Simulation summary

formula  system  method  remark  initial-state Bader charge of Zn (no core hole) [e]  Q_Bader of Zn (final state, incl. core-hole charge) [e]
fluorinated hexagonal (wurtzite) ZnO(10-10) with a surface F density of 11.9 nm⁻²  surface Zn atom (bonded to 3 F and O, and to Cl of the adsorbate; 1.3 Å below the adsorbate-free surface's top heavy atom) beside intact adsorbed MoO2Cl2, coverage 0.75 per nm²  r2SCAN on r2SCAN+rVV10 geometries  the surface is metastable, as it has a lower form; partly dissociated, with a bond stretched by over 18%; at best metastable, as a reacted form is lower; a bond of the surface opens  1.42  2.02